Computed values

Formula, Symmetry, System, Method, Result
Cu2CdSiS4, Aem2, -, PBEsol, density of electronic states g(E) within roughly 0.4 eV on either side of the Fermi level 0.218 states/eV per atom; relative energy E_rel (reference: I-42m ordering) 120.8 meV/atom
Y2Cu4Pb5, I4/mmm, -, r2SCAN, density of electronic states g(E) within roughly 0.4 eV on either side of the Fermi level 0.453 states/eV per atom
VRhPd6, P4/mmm, -, PBEsol, density of electronic states g(E) within roughly 0.4 eV on either side of the Fermi level 1.376 states/eV per atom; largest on-site spin moment 0.398 μ_B
TiCoNiAl, P4/nmm, -, r2SCAN, density of electronic states g(E) within roughly 0.4 eV on either side of the Fermi level 0.716 states/eV per atom
CrAu2, I4/mmm, uniaxial strain ε = +1.2% along [001], HSE06, density of electronic states g(E) within roughly 0.4 eV on either side of the Fermi level 0.268 states/eV per atom; largest on-site spin moment 3.925 μ_B
VTi2Si3C6, P3m1, uniaxial strain ε = +1% along [11-20], r2SCAN, "density of electronic states g(E) within roughly 0.4 eV on either side of the Fermi level 0.279 states/eV per atom; E(ε) − E(0) 1.077 meV/atom; σ (uniaxial, tension positive) 3.090 GPa"
AgCu2GaS4, Pmn21, uniaxial strain ε = -3% along [001], LDA (VWN), density of electronic states g(E) within roughly 0.4 eV on either side of the Fermi level 0.678 states/eV per atom
ZrCo6Pt4Si2, P-6m2, -, PBEsol, density of electronic states g(E) within roughly 0.4 eV on either side of the Fermi level 1.185 states/eV per atom; spin polarization near EF -39.23 %; largest on-site spin moment 1.269 μ_B